| Formula | Space group | Case | Functional | Charge-state transition level (−/2−) under the CBM [eV] |
|---|---|---|---|---|
| SrSnV₂O₈ | C2/c | antisite vanadium on the Sn sublattice | r2SCAN with HSE06 band edges | 0.23 |